* Ge15As20Te20Se45 glass (at.%): r2SCAN with HSE06's shift (remark: a learned potential made the glass) refractive index at 1550 nm 2.962
* Sb50Se30Ge20 glass: r2SCAN with HSE06's shift (remark: a learned potential made the glass) refractive index at 1550 nm 5.101